We ran r2SCAN with HSE06 band edges on the point defect Re_Al in rhombohedral LaAlO3 (remark: spin-orbit coupling matters here, and is left out; less sure for a partly filled d or f shell; r2SCAN misplaces the host's 4f levels; the host's gap may be too narrow) and found that its transition level above valence band (+4/+3) is 1.46 eV, its transition level below conduction band (+4/+3) is 3.85 eV, its transition level above valence band (+3/+2) is 1.91 eV, its transition level below conduction band (+3/+2) is 3.41 eV, its transition level above valence band (+2/+1) is 2.35 eV and its transition level below conduction band (+2/+1) is 2.97 eV.